Calculations on the (100) facet of monoclinic MgCoZn12 [C2/m, monoclinic] (film thickness 10.4 Å) with r²SCAN yield a mean distance to the nearest neighbour of 2.541 Å, a distance between the film's outermost nuclei of 9.257 Å and a shortest distance between two atoms of 2.468 Å.
Calculations on Cd at the Al position in FeSi-type PdAl (1 of 16 replaced) with r²SCAN yield a density of states within about 0.4 eV of the Fermi level of 0.292 states/eV per atom.
Calculations on a neutral Zr antisite on the Mo site in monoclinic ordered ZrW0.5Mo0.5C2 [P2/m, monoclinic] (32 atoms/cell) with HISS yield a density of states within about 0.4 eV of the Fermi level of 0.232 states/eV per atom.
Calculations on a nanosheet of monoclinic gallium monochloride (GaCl) [C2/m, monoclinic] (1-layer) with MS0 yield an electron affinity of 3.72 eV.
Calculations on Cu substituting for Mg in MgCdS2 [P-4m2] (1 in 8) with OFR2 yield a net spin moment of the cell of 1 μB and a largest spin moment on one atom of 0.402 μB.
Calculations on Se at the S position (site 1 of 2) in tetragonal Sc4SiS3 [I4/mmm, tetragonal] (1 of 12 replaced) with r²SCAN yield a substitution energy of 0.62 eV.
Calculations on Mo at the In position in β-indium monoselenide (1 of 16 replaced) with r²SCAN+D3(BJ) yield a net spin moment of the cell of 3 μB and a largest spin moment on one atom of 2.083 μB.
With HSE, we obtain for Zr3C [R-3m] a calculated band gap of 0.00 eV.